Computed values

PET-MAD-S 1.6 (machine-learned potential) gives GeSSe [Cc] a softest optical mode frequency at q = 0 (negative if unstable) of 71.12 cm^-1, a mean κ_lat (T = 300 K) of 5.600 W m-1 K-1 and an isotopically pure lattice thermal conductivity κ_pure at 300 K, averaged over x, y and z of 5.798 W m-1 K-1.